Computed values

- bare Co(0001), reaction WCl5 → WCl4* + Cl* (dissociative adsorption), 0.84 nm² cell: r2SCAN+rVV10 Bader charge of the reacting Co atom at the transition state 0.14 e, Bader charge of the reacting W atom at the transition state 1.57 e, Bader charge of the reacting Cl atom at the transition state -0.57 e